Simulation summary

Crystal, Symmetry, Theory, Result
Sc4Rh7Sb6, Im-3m, r²SCAN, cell volume per atom 18.4 Å^3/atom
MoRh2Zn, P4/mmm, r²SCAN, R(450 nm) 61 %; R(550 nm) 63 %; R(633 nm) 59 %; R(650 nm) 61 %
Sc2Mn3Si, P63/mmc, r²SCAN, average volume of scandium atoms by Bader partitioning 11.7 Å^3; average volume of manganese atoms by Bader partitioning 17.2 Å^3; average volume of silicon atoms by Bader partitioning 21.5 Å^3
MgCu4P2, P42/mnm, HSE, computed E_gap 0.00 eV